A surface Zn atom (bonded to 4 O; 1.3 Å below the adsorbate-free surface's top heavy atom) beside intact adsorbed SiMe3(NMe2) on hydroxylated wurtzite ZnO(0001), with 5.6 bridging OH per nm² (coverage 0.92 per nm²) was studied in PBEsol ΔSCF on r2SCAN+rVV10 geometries (remark: its lab check passed, but had no case like this; the slab has an unscreened polarization field; the slab's own field lowers the top's lines by roughly 0.2 eV against the substrate's; its calibration, in a metal, may not carry over; a bond of the surface opens), where its Zn 2p3/2 BE (vs. E_vac of the adsorbate-free surface, one-point calibration to experiment) equals 1024.30 eV.

polar orthorhombic (Pca21) ZrO2 (clamped to the polar phase's (011) plane at -1% biaxial strain, in its own lowest orientation) was studied in DFT-LDA (remark: not checked against measurements), where its energy referenced to the polar Pca21 film equals 0.0 meV per formula unit.

Within rev-vdW-DF2, Sc_Si in NiSi2(111) (Si-terminated, top-plane site) (remark: this method missed its lab check on pure metals) is found to have a substitutional energy of Sc at the Si site (μ_Sc and μ_Si from the pure solids) of -0.87 eV and a solute segregation energy (zero at the corresponding site 4.6 Å deep, negative where this site is more stable) of -0.22 eV.

oxygen vacancy in amorphous In–Ti–O (In:Ti = 5:1) (Fermi level at the conduction band minimum, against ½O2) was studied in HSE06 (relaxed in HSE06) (remark: a learned potential made the glass; not checked against measurements; single trapped electrons weren't searched, and may be lower in hybrids; some of its traps are shallow in r2SCAN, and may ionise in a larger cell), where its formation energy standard deviation among defect sites, charge 0 equals 0.63 eV.

A surface Si atom (bonded to 4 O, and to O of the adsorbate; 1.3 Å below the adsorbate-free surface's top heavy atom) beside intact adsorbed Hf(OMe)4 on amorphous SiO2 with 4.1 F atoms/nm² (coverage 0.69 per nm²) was studied in HSE06 ΔSCF on r2SCAN+rVV10 geometries (remark: its lab check passed, but had no case like this; one small patch, and a learned potential made the glass; the surface is metastable, as it has a lower form; at best metastable, as a reacted form is lower), where its Si 2p3/2 BE (vs. E_vac of the adsorbate-free surface, one-point calibration to experiment) equals 109.60 eV and its Si 2p3/2 CLS relative to the substrate component equals 0.03 eV.

the CoCl2 + SiH2Cl2 → CoHCl + SiHCl3 TS (ligand exchange, gas phase) (quartet path) was studied in ωB97X-D3(BJ), where its length of the breaking Co–Cl bond equals 2.32 Å, its breaking-bond Co-Cl MBO equals 0.57, its length of the breaking Si–H bond equals 1.60 Å, its breaking-bond Si-H MBO equals 0.59, its interatomic distance R(Co-H) of the incipient bond equals 1.74 Å and its BO_Mayer(Co–H) of the forming bond equals 0.35.

Within B3LYP-D4/C-PCM, the intermediate in the aqueous cleavage of the Si-Si bond of Si(SiH3)(OH)2-SiH3 (a cluster model of silicon) by water (2 further explicit waters, in pure water, direct path with no adduct; at this point: with the bond broken and a new group on the center) is found to have a Si-Si bond distance (bond to the leaving group) of 4.093 Å.

Within r2SCAN+rVV10, 6-layer WSe2 (stacking AbA, CaC, AbA, BcB, AbA, BcB) (sites lettered from the bottom, anions in capitals) (remark: not checked against measurements) is found to have an interlayer binding energy E_b per interface of 21.92 meV Å⁻².